{"formula": "pyrite-type palladium diselenide", "xc": "PBE", "remark": "doubtful: it includes the strain energy of another functional's geometry", "formation energy [eV per atom]": -0.2}
{"formula": "1T-titanium diselenide", "xc": "PET-OMat-S (machine-learned potential)", "remark": "doubtful: it includes the strain energy of another functional's geometry", "formation energy [eV per atom]": -1.1}
{"formula": "Tl6Al2Ga4S3Se9", "sg": "Cm", "xc": "r2SCAN+D3(BJ)", "formation energy [eV per atom]": -0.5}
{"formula": "Al2 Ga1", "sg": "C2/m, no. 12", "xc": "revPBE+D3(BJ)", "remark": "doubtful: it includes the strain energy of another functional's geometry", "formation energy [eV per atom]": 0.1}
{"formula": "Ga1 In1 S1 Se1", "sg": "P63mc, no. 186", "xc": "rev-vdW-DF2", "formation energy [eV per atom]": -0.6}
{"formula": "Pt1 S3 Se1 Sn1", "case": "2D sheet", "xc": "WC", "remark": "doubtful: it includes the strain energy of another functional's geometry", "formation energy [eV per atom]": -0.4}
{"formula": "SnGeSi2O8", "sg": "Pm", "xc": "PBEsol", "formation energy [eV per atom]": -2.2}
{"formula": "Rb3Au3Sb2", "sg": "R-3m", "xc": "PBE", "formation energy [eV per atom]": -0.5}
{"formula": "Hf3 S2 Se2 Te2", "sg": "C2, no. 5", "xc": "rVV10", "formation energy [eV per atom]": -1.2}
{"formula": "titanium monosilicide", "sg": "Cmmm, no. 65", "xc": "PBE", "remark": "doubtful: it includes the strain energy of another functional's geometry", "formation energy [eV per atom]": -0.5, "lab value": "TiSi (Pnma): formation enthalpy -39.2 kcal/mol, or -0.85 eV/atom (298 K)"}
{"formula": "La2 O1 Se2", "sg": "P21/c, no. 14", "xc": "PBEsol+D3(BJ)", "remark": "doubtful: it includes the strain energy of another functional's geometry", "formation energy [eV per atom]": -2.6}
{"formula": "Pb7 S6 Se1", "sg": "R-3m, no. 166", "xc": "PET-OMat-S (machine-learned potential)", "formation energy [eV per atom]": -0.6}
{"formula": "Cd6 S5 Se1", "sg": "P31m, no. 157", "xc": "PBEsol", "formation energy [eV per atom]": -0.6}
{"formula": "Al3 Ga1 Sb4", "sg": "Pm, no. 6", "xc": "WC", "remark": "doubtful: it includes the strain energy of another functional's geometry", "formation energy [eV per atom]": -0.1}
{"formula": "ZnO", "sg": "F-43m", "xc": "PBEsol", "formation energy [eV per atom]": -1.5, "lab value": "ZnO (wurtzite, P63mc): formation enthalpy -350 kJ/mol (300 K)"}
{"formula": "VMoAs2", "sg": "P-3m1", "xc": "PET-OMat-S (machine-learned potential)", "formation energy [eV per atom]": -0.3}